Calculated properties

[PBE0] ferroelectric orthorhombic HfO2, fluorine-hydrogen pair (F_O–H_i): binding energy of the complex (positive = bound) for (F_O-H_i) (q = +2) formed from F_O (q = +1) + H_i (q = +1) = -0.10 eV, binding energy of the complex (positive = bound) for (F_O-H_i) (q = 0) formed from F_O (q = +1) + H_i (q = -1) = 0.38 eV, binding energy of the complex (positive = bound) for (F_O-H_i) (q = -2) formed from F_O (q = -1) + H_i (q = -1) = 0.74 eV